We ran AMSET without the carriers' screening of phonons (r2SCAN's bands fitted to HSE06's, with spin-orbit coupling) on Rb₂GaAlSn₄ [P2₁] (temperature: 900, bands: hse06, carriers: electrons, doping: 19) and found that its relative contribution of polar optical phonons to electron scattering in the pure crystal at 900 K is 81 %, its electron POP scattering rate at 900 K (undoped crystal) is 22.4 per ps and its n-type Seebeck coefficient S (10¹⁹ cm⁻³, 900 K, AMSET) is -370 μV K⁻¹.

We ran AMSET without the carriers' screening of phonons (r2SCAN's bands fitted to HSE06's, with spin-orbit coupling) on CdAs₂Cl₂ [R3̄m] (temperature: 900, bands: hse06, carriers: electrons, doping: 19) and found that its relative contribution of polar optical phonons to electron scattering in the pure crystal at 900 K is 84 %, its electron POP scattering rate at 900 K (undoped crystal) is 113.5 per ps, its electrical conductivity σ calculated with AMSET for 10¹⁹ cm⁻³ electron doping at 900 K is 66 S/cm and its n-type Seebeck coefficient S (10¹⁹ cm⁻³, 900 K, AMSET) is -307 μV K⁻¹.

When Ge₂TeSe [R3m] (temperature: 900, bands: hse06, carriers: electrons, doping: 19) is calculated with AMSET without the carriers' screening of phonons (r2SCAN's bands fitted to HSE06's, with spin-orbit coupling), the relative contribution of polar optical phonons to electron scattering in the pure crystal at 900 K is 71 %, the electron POP scattering rate at 900 K (undoped crystal) is 54.9 per ps and the n-type Seebeck coefficient S (10¹⁹ cm⁻³, 900 K, AMSET) is -354 μV K⁻¹.

We ran AMSET without the carriers' screening of phonons (r2SCAN's bands fitted to HSE06's, with spin-orbit coupling) on LaOS [Cmce] and found that its relative contribution of polar optical phonons to electron scattering in the pure crystal at 900 K is 89 %, its n-type power factor anisotropy at 900 K (AMSET, best-axis peak over worst-axis value at the same doping) is 116.8, its n-type PF_max at 900 K (AMSET, best axis) is 25.4 μW/(cm K²), its electrical conductivity σ calculated with AMSET for 10¹⁹ cm⁻³ electron doping at 900 K is 5 S/cm and its electron drift mobility μ computed using AMSET at a carrier density of 10¹⁹ cm⁻³ and 900 K is 3 cm²/(V s).

When SrLa₂C₆ [P2₁] is calculated with AMSET without the carriers' screening of phonons (r2SCAN's bands fitted to HSE06's, with spin-orbit coupling), the relative contribution of polar optical phonons to electron scattering in the pure crystal at 900 K is 98 %, the n-type power factor anisotropy at 900 K (AMSET, best-axis peak over worst-axis value at the same doping) is 6.9, the n-type PF_max at 900 K (AMSET, best axis) is 13.4 μW/(cm K²), the electrical conductivity σ calculated with AMSET for 10¹⁹ cm⁻³ electron doping at 900 K is 9 S/cm and the electron drift mobility μ computed using AMSET at a carrier density of 10¹⁹ cm⁻³ and 900 K is 6 cm²/(V s).

We ran AMSET without the carriers' screening of phonons (r2SCAN's bands fitted to HSE06's, with spin-orbit coupling) on MgCdSb₄ [F222] (temperature: 900, bands: hse06, carriers: electrons, doping: 19) and found that its relative contribution of polar optical phonons to electron scattering in the pure crystal at 900 K is 77 %, its electron POP scattering rate at 900 K (undoped crystal) is 54.9 per ps, its electrical conductivity σ calculated with AMSET for 10¹⁹ cm⁻³ electron doping at 900 K is 150 S/cm and its n-type Seebeck coefficient S (10¹⁹ cm⁻³, 900 K, AMSET) is -306 μV K⁻¹.

We ran AMSET without the carriers' screening of phonons (r2SCAN's bands fitted to HSE06's, with spin-orbit coupling) on Na₆LaSb₃ [Immm] and found that its relative contribution of polar optical phonons to electron scattering in the pure crystal at 900 K is 99 %, its n-type power factor anisotropy at 900 K (AMSET, best-axis peak over worst-axis value at the same doping) is 9.7, its n-type PF_max at 900 K (AMSET, best axis) is 11.4 μW/(cm K²), its electrical conductivity σ calculated with AMSET for 10¹⁹ cm⁻³ electron doping at 900 K is 14 S/cm and its electron drift mobility μ computed using AMSET at a carrier density of 10¹⁹ cm⁻³ and 900 K is 9 cm²/(V s).

We ran AMSET without the carriers' screening of phonons (r2SCAN's bands fitted to HSE06's, with spin-orbit coupling) on scheelite-type LuVO₄ [I4₁/a] and found that its relative contribution of polar optical phonons to electron scattering in the pure crystal at 900 K is 100 %, its n-type power factor anisotropy at 900 K (AMSET, best-axis peak over worst-axis value at the same doping) is 4.0, its n-type PF_max at 900 K (AMSET, best axis) is 3.3 μW/(cm K²), its electrical conductivity σ calculated with AMSET for 10¹⁹ cm⁻³ electron doping at 900 K is 1 S/cm and its electron drift mobility μ computed using AMSET at a carrier density of 10¹⁹ cm⁻³ and 900 K is 1 cm²/(V s).